Simulation summary

We ran TASK on r2SCAN geometries on Al-doped 4H-SiC (P6₃mc, 1.56% of C sites substituted, 7.6×10²⁰ cm⁻³) (periodically repeated neutral dopants, h site coordinated by 4 Si, r2SCAN lattice constants of the pristine host, site symmetry 3m, no SOC) (remark: not checked against measurements; another form is close in energy, and other methods may prefer it) and found that its calculated mean energy of the second-lowest minority-spin impurity band in the gap (above the valence band edge) is 1.54 eV, its calculated bottom of the second-lowest minority-spin impurity band in the gap (above the valence band edge) is 1.27 eV, its calculated top of the second-lowest minority-spin impurity band in the gap (above the valence band edge) is 1.75 eV, its filling of the second-lowest minority-spin impurity band in the gap is 50 %, its share on Al of the second-lowest minority-spin impurity band in the gap is 20 % and its share on Al's neighbors of the second-lowest minority-spin impurity band in the gap is 31 %. We ran HSE06 on r2SCAN geometries on the 3C polytype of SiC (F-43m) with gallium substituting for 3.7% of the carbon at a dopant density of 1.8×10²¹ cm⁻³ (periodically doped with neutral impurities, r2SCAN cell parameters from before doping, excluding SOC) (remark: not checked against measurements; the valence band edge is ill-defined) and found that its calculated mean energy of the second-lowest minority-spin impurity band in the gap (above the valence band edge) is 1.69 eV, its calculated bottom of the second-lowest minority-spin impurity band in the gap (above the valence band edge) is 1.20 eV, its calculated top of the second-lowest minority-spin impurity band in the gap (above the valence band edge) is 2.02 eV, its filling of the second-lowest minority-spin impurity band in the gap is 56 %, its share on Ga of the second-lowest minority-spin impurity band in the gap is 31 % and its share on Ga's neighbors of the second-lowest minority-spin impurity band in the gap is 26 %. We ran r2SCAN meta-GGA on 4H-SiC (P63mc) with a substitutional Ga concentration of 1.3×10²¹/cm³ (2.78% of C lattice sites) (periodically repeated neutral dopants, h site coordinated by 4 Si, r2SCAN lattice constants of the pristine host, site symmetry 3m, no SOC) (remark: not checked against measurements; another form is close in energy, and other methods may prefer it; the valence band edge is ill-defined) and found that its calculated mean energy of the second-lowest minority-spin impurity band in the gap (above the valence band edge) is 0.93 eV, its calculated bottom of the second-lowest minority-spin impurity band in the gap (above the valence band edge) is 0.68 eV, its calculated top of the second-lowest minority-spin impurity band in the gap (above the valence band edge) is 1.64 eV, its filling of the second-lowest minority-spin impurity band in the gap is 81 %, its share on Ga of the second-lowest minority-spin impurity band in the gap is 31 % and its share on Ga's neighbors of the second-lowest minority-spin impurity band in the gap is 26 %. When the 3C polytype of SiC (F-43m) with gallium substituting for 3.12% of the carbon at a dopant density of 1.5×10²¹ cm⁻³ (periodically doped with neutral impurities, r2SCAN cell parameters from before doping, excluding SOC) is calculated with r2SCAN meta-GGA (remark: not checked against measurements; the valence band edge is ill-defined), the calculated mean energy of the second-lowest minority-spin impurity band in the gap (above the valence band edge) is 1.12 eV, the calculated bottom of the second-lowest minority-spin impurity band in the gap (above the valence band edge) is 1.00 eV, the calculated top of the second-lowest minority-spin impurity band in the gap (above the valence band edge) is 1.31 eV, the filling of the second-lowest minority-spin impurity band in the gap is 52 %, the share on Ga of the second-lowest minority-spin impurity band in the gap is 30 % and the share on Ga's neighbors of the second-lowest minority-spin impurity band in the gap is 24 %.